Within first-order quasi-harmonic phonons in HSE06 (with r2SCAN's k-mesh correction), olivine-type Ca$_{2}$SiS$_{4}$ is found to have a volume at 300 K with vibrations by HSE06 of 25.18 Å³ per atom and a share of the positive part of the expansion at 300 K that modes with a negative Grüneisen parameter cancel, by HSE06 of 9 %.
HfY$_{2}$O$_{5}$ [Cmcm] was studied in first-order quasi-harmonic phonons in HSE06 (with r2SCAN's k-mesh correction), where its volume at 300 K with vibrations by HSE06 equals 15.55 Å³ per atom and its share of the positive part of the expansion at 300 K that modes with a negative Grüneisen parameter cancel, by HSE06 equals 9 %.